Computed values

- α-cristobalite SiO2(101) surface with 4.9 single silanol groups per nm², band of the O-H stretch of weakly hydrogen-bonded OH bonded to Si (the higher in wavenumber of 2 such; one mode per cell) at the reacting site before the step O-HfI3* + H2O → O-HfI2(OH)* + HI (earlier: HfI4 binds at O-H and loses I as HI), in-plane cell area of 1.6 nm²: rev-vdW-DF2 (remark: such values missed their lab check in r2SCAN+rVV10) harmonic wavenumber 3645 cm-1
- (0001)-oriented β-Si3N4 with 6.0 NH2 and 6.0 NH surface species per nm², band of the scissor of NH2 bonded to Hf and Si (one mode per cell) at the reacting site after the step N-Hf(NH2)(NEtMe)2* + NH3 → N-Hf(NH2)2(NEtMe)* + HNEtMe (earlier: Hf(NEtMe)4 binds at N-H and loses NEtMe as HNEtMe, then NH3 replaces the grafted group's NEtMe with NH2, releasing HNEtMe), in-plane cell area of 1.5 nm²: rev-vdW-DF2 (remark: such values missed their lab check in r2SCAN+rVV10; the product may have lower forms) harmonic wavenumber 1536 cm-1